{"formula": "the gas-phase dissociative electron attachment e⁻ + PdCl2(cod) → PdCl(cod) + Cl⁻", "case": "cod: 1,5-cyclooctadiene", "xc": "r2SCAN-D4//ωB97X-D3(BJ)", "remark": "not checked against measurements", "thermochemical threshold Eth(0 K) [eV]": -0.45}
{"formula": "gas-phase dissociative ionization e⁻ + BMe2(dmp) → BMe2 + dmp⁺ (rearranged) + 2 e⁻", "case": "dmp: 3-dimethylaminopropyl", "xc": "PBE0-D3(BJ)//ωB97X-D3(BJ)", "remark": "not checked against measurements", "thermochemical threshold Eth(0 K) [eV]": 9.77}
{"formula": "gas-phase dissociative electron attachment e⁻ + BMe2(SiMe3) → BMe2 + SiMe3⁻", "xc": "B2GP-PLYP-D3(BJ)//ωB97X-D3(BJ)", "remark": "not checked against measurements", "thermochemical threshold Eth(0 K) [eV]": 2.79}
{"formula": "gas-phase ion-pair formation e⁻ + Ru(CO)2(tBu-dad) → Ru(CO)2⁺ + tBu-dad⁻ + e⁻", "case": "tBu-dad: 1,4-di-tert-butyl-1,4-diazabutadiene", "xc": "ωB97M-V//ωB97X-D3(BJ)", "remark": "not checked against measurements; far from the other functionals; a ground state's spin is unsure", "thermochemical threshold Eth(0 K) [eV]": 9.80}
{"formula": "gas-phase ion-pair formation e⁻ + Co(CO)2(NO)(PMe3) → Co(CO)2(PMe3)⁺ + NO⁻ + e⁻", "xc": "r2SCAN-D4//ωB97X-D3(BJ)", "remark": "not checked against measurements", "thermochemical threshold Eth(0 K) [eV]": 9.03}
{"formula": "the gas-phase dissociative electron attachment e⁻ + GaMe2(hmds) → GaMe2 + hmds⁻", "case": "hmds: bis(trimethylsilyl)amido", "xc": "B2GP-PLYP-D3(BJ)//ωB97X-D3(BJ)", "remark": "not checked against measurements", "thermochemical threshold Eth(0 K) [eV]": 1.68}
{"formula": "gas-phase dissociative electron attachment e⁻ + ZrH(iPr)3 → Zr(iPr)3⁻ (rearranged) + H", "xc": "PBE0-D3(BJ)//ωB97X-D3(BJ)", "remark": "not checked against measurements", "thermochemical threshold Eth(0 K) [eV]": 2.83}
{"formula": "gas-phase dissociative ionization e⁻ + P(NHMe)3 → P(NHMe)2⁺ + NHMe + 2 e⁻", "xc": "CCSD(T)//ωB97X-D3(BJ)", "remark": "not checked against measurements", "thermochemical threshold Eth(0 K) [eV]": 8.83}
{"formula": "gas-phase dissociative electron attachment e⁻ + SnCl3(NMe2) → SnCl2(NMe2)⁻ + Cl", "xc": "CCSD(T)//ωB97X-D3(BJ)", "remark": "not checked against measurements", "thermochemical threshold Eth(0 K) [eV]": 0.16}
{"formula": "the gas-phase dissociative ionization e⁻ + TeH(NEt2) → TeH + NEt2⁺ (rearranged) + 2 e⁻", "xc": "r2SCAN-D4//ωB97X-D3(BJ)", "remark": "not checked against measurements", "thermochemical threshold Eth(0 K) [eV]": 6.66}
{"formula": "gas-phase ion-pair formation e⁻ + MnCp(C2Me2)(CO) → MnCp(C2Me2)⁻ + CO⁺ + e⁻", "case": "C2Me2: 2-butyne", "xc": "r2SCAN-D4//ωB97X-D3(BJ)", "remark": "not checked against measurements; a ground state's spin is unsure", "thermochemical threshold Eth(0 K) [eV]": 14.77}
{"formula": "gas-phase dissociative electron attachment e⁻ + Mg(iPr)2 → Mg(iPr)⁻ + iPr", "xc": "CCSD(T)//ωB97X-D3(BJ)", "remark": "not checked against measurements", "thermochemical threshold Eth(0 K) [eV]": 1.17}